Simulation summary

MgCu3O4 (space group No. 65) was studied in TPSS, where its net spin moment equals 0.2 μB per atom.

Within HSEsol, HgTeSe2 (space group No. 12) is found to have a computed minimum vertical band gap of 1.147 eV and a directionally averaged hole effective mass (harmonic mean) of 0.486 m_e.

The (010) surface of Ba2TiS3Se (space group Immm) (9.8 Å film) was studied in HISS, where its ionization potential equals 5.1 eV.

Within AM05, MoPd3Se8 (space group No. 148) (remark: doubtful: it includes the strain energy of another functional's geometry) is found to have a mixing energy relative to PdSe2 and MoSe2 in the Pa-3 structure of -67.56 meV/atom.

Cs4BeAs2 (space group R-3m) was studied in PET-OMAD-S (machine-learned potential), where its c44 equals 4.15 GPa, its max. Γ phonon freq. (computed cell) equals 760.3 cm⁻¹, its isotropic Poisson ratio (VRH) equals 0.325, its longitudinal acoustic velocity (polycrystalline average) equals 2.331 km s⁻¹, its transverse elastic wave velocity in the polycrystal equals 1.187 km s⁻¹ and its θ_D from the mean sound velocity equals 114.7 K.

Within r2SCAN, the V_Zn^0 defect in LiZn2AlO4 (space group No. 121) (40-atom cell) is found to have a total magnetic moment per cell of 2 Bohr magnetons and a largest atomic spin magnetic moment of 0.320 Bohr magnetons.

Within r2SCAN, the (110) surface of Sr2InSn (space group No. 225) (5.6 Å film) is found to have a WF of 2.8 eV.

Within PBEsol, Hf2FePtSb2 (space group No. 122) is found to have an atomic volume of 20 Å3/atom.

The Ge_Si defect in Hf3C2Si (space group No. 194) (25% Ge) was studied in r2SCAN+SOC, where its N(E) within ~0.4 eV of E_F equals 0.251 states/eV per atom.

Within sX-LDA, Ca2MgO3 (space group P-3m1) is found to have a computed minimum vertical band gap of 5.577 eV and a directionally averaged hole effective mass (harmonic mean) of 0.930 m_e.

Within MS-PBEl, Al substituting for Fe (site 1 of 4) in Fe2Co3 (space group P3m1) (6.25% Al) (remark: doubtful: differences from other cells or methods may come from unequal k-meshes, smearings or other settings) is found to have a total magnetic moment per cell of 75.65 Bohr magnetons.

The (10-11) surface of Na4BaAs2 (space group No. 166) (12.8 Å film) was studied in HSEsol, where its ionization potential equals 2.3 eV.

MnNiSe3 (space group R-3) was studied in mBEEF (remark: not the ground state), where its N(E) within ~0.4 eV of E_F equals 0.507 states/eV per atom, its near-E_F spin polarization equals 17.80 % and its largest atomic spin magnetic moment equals 3.663 Bohr magnetons.

MgZr2Mo (space group No. 123) was studied in PET-MAD-S 1.6 (machine-learned potential), where its atomic volume equals 21 Å3/atom.

Within BEEF-vdW, Pt2Se3Te (space group No. 6) is found to have a N(E) within ~0.4 eV of E_F of 0.313 states/eV per atom.

Within MS1, In substituting for Al in Mn2CoAl (space group F-43m) (1 in 8) is found to have a total magnetic moment per cell of 64 Bohr magnetons and a largest atomic spin magnetic moment of 3.584 Bohr magnetons.

NiPd3Ti4 (space group No. 8) was studied in PBEsol, where its atomic volume equals 15 Å3/atom.

Within TM, the Ta_Nb defect (next to 2 Mo, 4 Nb and 2 W) in Nb2WMo4 (space group No. 42) (25% Ta) is found to have a N(E) within ~0.4 eV of E_F of 0.594 states/eV per atom.

Within r2SCAN, the Ni_Co defect in CoSi4 (space group No. 139) (1 in 5) is found to have a substitutional energy of 0.6 eV.

Ta4Mo (space group No. 87) was studied in EAM (force field), where its atomic volume equals 17 Å3/atom.

The V_Au^0 defect in AuCu2InS4 (space group No. 121) (32-atom cell, from the pure elements) was studied in r2SCAN+SOC, where its energy of formation equals 0.9 eV.

A neutral Ge vacancy in Sr3Ga3Ge2TaO14 (space group P321) (46-atom cell) was studied in PBEsol, where its total magnetic moment per cell equals 2 Bohr magnetons and its largest atomic spin magnetic moment equals 0.937 Bohr magnetons.

The V_Cl^0 defect (site 2 of 2) in Fr2AsCl5 (space group No. 107) (32-atom cell) was studied in HISS (remark: doubtful), where its computed largest energy gap near the Fermi level equals 2.577 eV.

The Sn_Mg^0 defect (5-fold site) in SrMg2Sn2 (space group No. 129) (30-atom cell) was studied in PBEsol, where its N(E) within ~0.4 eV of E_F equals 0.255 states/eV per atom.